Computed values

1. a free-standing (110) film of 8 cation layers cut from polar orthorhombic (Pca21) HfO2, polar axis c, with 1 HCl taken up on each face per 36 Å² cell: one-shot HSE06 on r2SCAN+rVV10 orbitals and geometries (remark: not checked against measurements; sensitive to the arrangement of H; the k-mesh can miss a band edge) VBM depth below the mean vacuum level of the two faces 8.64 eV, electron affinity referenced to the mean vacuum level of the two surfaces 2.64 eV, theoretical bandgap (counting any surface states) 6.00 eV
2. P-doped amorphous SiO2 (PSG) with eight Si atoms for every P atom (simulation cell Si32P4O74), reaction P-O + H2O → P-OH + H-O of one molecule with one P-O bond, at one 1.58 Å bond picked for a low transition state and for a low product, with the attacked P bonded to 4 O, and the leaving O to 1 P and 1 Si at an angle of 147° to the bond, with the molecule beside it, before it reacts: r2SCAN+rVV10 (remark: the glass is a bond-switching model) separation between the P under attack and the departing O 1.57 Å, interatomic distance from the attacked P center to the O of the reacting molecule 3.23 Å, O(molecule)–H(transferred) distance 0.98 Å, distance of the transferred hydrogen atom from the leaving oxygen atom 2.85 Å